Simulation summary

When cubic Co4HfV3 (space group Im-3m) is calculated with GGA-PBEsol, the magnetic moment per atom is 0.84 μB/atom. We ran PBEsol+SOC on cubic CeAu2Al (space group Fm-3m) and found that its magnetic moment per atom is 0.09 μB/atom. When rhombohedral BeMn3O6 (space group R3) is calculated with TPSS, the magnetic moment per atom is 0.10 μB/atom. We ran vdW-DF-cx on hexagonal vanadium ditelluride (space group P-6m2) and found that its magnetic moment per atom is 0.31 μB/atom.